Calculated properties

* monoclinic HfO$_2$ (space group P2$_1$/c, monoclinic), $\mathrm{H_{i}}$-$\mathrm{H_{i}}$ pair, charge +1, spin 1/2, about C1 symmetry, nucleus: Hf with 7 O at 2.10 to 2.23 Å and 1 H at 2.37 Å, with the most spin: HSE06 hybrid DFT (remark: hardly checked against measurements for such a metal; this charge is never the stable one; the orbital term is left out, and may be large; the isotropic part lacks core polarization) isotropic ¹⁷⁷Hf hyperfine coupling a -18.3 MHz, axial ¹⁷⁷Hf hyperfine coupling b (A∥ = a + 2b) 7.31 MHz